Simulation summary

1. interstitial Ir in amorphous La2O3, total cell charge +3, mean over cells of the lowest-energy site: DFT (r2SCAN) (remark: a learned potential made the glass) QB(Ir) 1.14 e, net magnetic moment (spin) 2 Bohr magnetons
2. titanium disilicide (TiSi2) (space group Fddd), interstitial Ir (Ir_i) diffusion, lattice parameters a < b < c: DFT (r2SCAN) Q_Bader(Ir), lowest-energy state -3.13 e, μ(Ir) in the lowest-energy state 0 Bohr magnetons, ground-state relaxation volume 27.4 Å^3, shortest Ir–Si interatomic distance in the most stable configuration 2.22 Å, shortest Ir–Ti interatomic distance in the most stable configuration 2.62 Å
3. ditantalum nitride (Ta2N) (space group P-31m), Ir_N defect, lowest-energy inequivalent site: DFT (r2SCAN) net Bader charge of iridium -1.98 e, magnetic moment on the Ir atom 0 Bohr magnetons, relaxation volume ΔV_rel 17.5 Å^3, closest Ir-Ta contact 2.34 Å
4. vanadium nitride (VN) (space group P-6m2), Ir_V defect: DFT (r2SCAN) net Bader charge of iridium 0.63 e, magnetic moment on the Ir atom 0 Bohr magnetons, relaxation volume ΔV_rel 3.3 Å^3, closest Ir-N contact 2.11 Å, closest Ir-V contact 2.66 Å
5. Ir(111) with a quarter monolayer of O adsorbed at fcc hollows in a (2×2) pattern, surface Ir atom (bonded to 9 Ir, and to Cl of the adsorbate; 1.2 Å below the adsorbate-free surface's top heavy atom) beside intact adsorbed AlMeCl2, adsorbed at an areal density of 0.98/nm²: r2SCAN on r2SCAN+rVV10 geometries (remark: at best metastable, as a reacted form is lower) Q_Bader of Ir (ground state) 0.08 e, Ir Bader charge (core-hole state, incl. hole charge) -0.08 e